1. dangling orbital on arsenic back-bonded to two Ga atoms close to where Al2O3 meets the As-terminated (001) face of GaAs, 0.7 Å into the GaAs from interface 1, the upper As-terminated (001) face of GaAs against Al2O3, total charge 0, reaction: among the atoms of As-H + H2O, a step that breaks As-H and O-H and forms As-As, Al-O and H-H: HISS (remark: one path at one site in one model; not checked against measurements) reaction energy (final less initial state) -0.59 eV
2. N3≡Ga• dangling bond near the SiO2/Al0.25Ga0.75N polar-face interfaces, 0.6 Å into the Al0.25Ga0.75N from interface 1, the metal face, (0001), of Al0.25Ga0.75N against SiO2, total charge 0, reaction: among the atoms of Ga• + H2O, a step that breaks Ga-O and O-H and forms Al-O, Ga-H, Ga-O and Ga-O: LC-ωPBE (remark: one path at one site in one model; an end point may not be fully relaxed; may include a change elsewhere in the stack; the end is hardly a minimum; the reactants have a lower arrangement; the products have a lower arrangement; not checked against measurements) reaction energy (final less initial state) 1.94 eV
3. a Ge dangling bond (backed by three Ge) near the interface of HfO2 on Ge(001), 0.6 Å into the Ge from interface 1, the upper (001) face of Ge against HfO2, total charge 0, reaction: Ge-H → bare Ge + H in a nearby bond: HISS (remark: one path at one site in one model; the bonds that change differ from those named; not checked against measurements) reaction energy (final less initial state) 1.41 eV
4. a regular Si-N bond near the interface of Si3N4 on Si(001), 1.8 Å into the amorphous Si3N4 from interface 1, total charge 0, reaction: among the atoms of Si-N + H2, a step that breaks H-H and forms Si-H, Si-H and N-H: r²SCAN (remark: one path at one site in one model; not checked against measurements) reaction energy (final less initial state) 1.09 eV
5. near-interface Si dangling bond backed by three Si, HfO2 on Si(001), 0.6 Å into the Si from interface 1, the upper (001) face of Si against HfO2, total charge 0, reaction: Si-H + HF → Si-F + H2: HISS (remark: one path at one site in one model; an end point may not be fully relaxed; the path dips below its end; not checked against measurements) reaction energy (final less initial state) -0.40 eV
6. a Ge dangling bond (backed by three Ge) near the interface of Al2O3 on Ge(001), 0.7 Å into the Ge from interface 1, the upper (001) face of Ge against Al2O3, total charge 0, reaction: Ge-H + H′2 → Ge-H′ + HH′: r²SCAN (remark: one path at one site in one model; an end point may not be fully relaxed; the path dips below its start; not checked against measurements) reaction energy (final less initial state) 0.00 eV
7. ordinary near-interface As–As bond in Al2O3/In0.5Ga0.5As(001) (As-terminated substrate), 1.2 Å into the In0.5Ga0.5As from interface 1, the upper As-terminated (001) face of In0.5Ga0.5As against Al2O3, total charge 0, reaction: among the atoms of As-As + HCl, a step that breaks As-As and As-H and forms As-As and As-H: HISS (remark: one path at one site in one model; not checked against measurements) reaction energy (final less initial state) -0.82 eV
8. an O vacancy near the interface of amorphous HfO2 on monolayer MoS2, 6.1 Å into the amorphous HfO2 from interface 1, total charge +2, reaction: H in the O vacancy + H on a nearby anion → the vacancy + H2: r2SCAN+rVV10 (remark: one path at one site in one model; the reactants have a lower arrangement; the products have a lower arrangement; not checked against measurements) reaction energy (final less initial state) 0.22 eV